Calculated properties

When NaCu3S2 (R-3m) is calculated with r2SCAN+rVV10, the bulk modulus B_0 is 27 GPa.